First-principles data

With LDA, we obtain for a tellurium-for-sulfur substitution in Ba1 Mg1 O8 S2 (R-3) (1 out of 8) (remark: doubtful: it includes the strain energy of another functional's geometry) a substitution energy E_sub of 4.4 eV. With PET-OMat-S (machine-learned potential), we obtain for Cd substituting for Au in purple plague (AuAl2) (Fm-3m) (1 in 8) a substitution energy E_sub of 2.0 eV.